Simulation summary

* Si(100)-(2×1), with one F on each dimer atom, C atom (in C3H9Si; bonded to 3 H and Si; one of 3 alike) of reacted SiHMe3 (split into C3H9FSi (with F from the slab, with no bond to the surface) and H (on Si)), coverage 0.85 per nm²: PBEsol ΔSCF on r²SCAN+rVV10 geometries (remark: its lab check passed, but had no case like this; other products may be lower) C 1s binding energy (referenced to the vacuum level of the adsorbate-free surface, calibrated to one measured line) 290.02 eV
* amorphous In-Ga-Zn oxide (In:Ga:Zn = 1:4:1), O atom (bonded to 1 In and 3 Ga; to 1 In and 2 Ga without the defect; 3.31 Å from the defect) at interstitial H (charge -1; as H on metal; nearest metals Ga at 1.6 Å, Ga at 2.9 Å, Ga at 3.1 Å, In at 3.2 Å and In at 3.2 Å): r²SCAN (remark: such values missed their lab check; a learned potential made the glass; usually not the lowest form at this charge; includes a lasting rearrangement of the glass) C_Q(¹⁷O) 2.78 MHz, quadrupolar asymmetry 0.69
* amorphous TiO₂ with 4.1 OH/nm², reaction O-H* + HfCl4 → O-HfCl3* + HCl at a full inhibitor layer of 3-hexyne (bound by hexyne + H* → C6H11*; 2.7 per nm²), 1.46 nm² surface unit cell, gas-phase pressure of 10 Pa: transition-state theory on r²SCAN+rVV10 (remark: not checked against measurements; a higher saddle may lie on the way; an unconfirmed saddle; one patch of a glass that a learned potential made; the rate leaves out the wait in a deeper state, so may be far too fast; the separated products may be too high; with estimated vibrations) base-10 logarithm of the per-site net rate in s⁻¹ at 150 °C, assuming no competing reactions -1.8, base-10 logarithm of the per-site net rate in s⁻¹ at 250 °C, assuming no competing reactions 1.6, base-10 logarithm of the per-site net rate in s⁻¹ at 350 °C, assuming no competing reactions 3.7
* gas-phase reaction Nb(NtBu)(NEt2)3 → Nb(NtBu)(NEt2)2 + NEt2: PBE0-D3(BJ) (remark: not checked against measurements) bond dissociation enthalpy at 298 K 336.4 kJ mol⁻¹, entropy of reaction at 298 K and 1 bar 212 J/(mol K)